Zn2HgS2Se(11-20) slab in P3m1, 9.9 Å film; HISS+SOC; ionization potential (IP) 6.64 eV
ZnSr2O3(001) slab in C2/c, 17.7 Å film; DFT (PBEsol); ionization potential (IP) 4.55 eV
Pb5Se4Te in I4/mmm, (100) surface, 8.7 Å film; DFT-LDA; ionization potential (IP) 4.88 eV
SrSiAs2(110) slab in I-42d, 7.5 Å film; DFT (PBEsol); ionization potential (IP) 4.30 eV